alpha-Al2O3, Zr_Al defect, charge -1, spin 1, about C3 symmetry, nucleus: Al with 6 O at 1.81 to 1.99 Å, 3.63 Å from the atom with the most spin, mean of 3 alike; DD-PBE0 on HSE06 geometries; quadrupole coupling constant CQ(²⁷Al) -4.48 MHz; net unpaired spin inside the atomic Voronoi polyhedron 0.004 electrons